LaYCu2O4 [P-3m1]
functional: WC
bulk modulus: 116 GPa

Ti2TaV3C4 [P-3m1], at 12 GPa
functional: HSE
calculated VBM–CBM gap: 0.00 eV

PbLaAlS4 [P21/m], lattice parameters set to BaLaAlS4 values
functional: M11
calculated direct band gap: 7.933 eV

PdSiS [Pca21]
functional: GGA-PBEsol
ΔE_f: -0.61 eV atom⁻¹

Fe2PtAl3 [P4/mmm], uniaxial strain ε = -1% along [100]
functional: GGA-PBEsol
magnetic moment per atom: 0.08 μB/atom

SrMnAgP [P4/nmm]
functional: r²SCAN
ΔE_f: -0.58 eV atom⁻¹

RuNi2Cu3 [Pm]
functional: MACE-MPA-0 (machine-learned potential)
remark: without LO-TO splitting
ω_max(Γ): 234 cm⁻¹

MoAu3Te4 [P-43m]
functional: mBEEF
magnetic moment per atom: 0.12 μB/atom

Ag4Sn [R-3m]
functional: r²SCAN
electronic DOS in a window of about ±0.2 eV centered on the Fermi energy: 0.260 states/eV per atom

Cd3Mg3S2Te4 [Pm]
functional: GGA-PBEsol
hole eff. mass (directional harmonic avg.): 0.298 m0

WTi3O8 [Immm]
functional: HSE
magnetic moment per atom: 0.17 μB/atom

YRu [P63/mmc]
functional: vdW-DF3-opt1
mean atomic volume: 22.5 Å^3/atom

Fe7Pd [Pmmm]
functional: vdW-DF-C09
magnetic moment per atom: 2.19 μB/atom

ordered Cs3Ta0.5Nb0.5Te4 [P-43m]
functional: r²SCAN
m_e*: 0.92 m0

Ta7Co [Pm-3]
functional: GGA-PBEsol
mean atomic volume: 17.0 Å^3/atom

La2YScO6 [P-6m2], -3% uniaxial strain along [0001]
functional: HSE
mean atomic volume: 19.2 Å^3/atom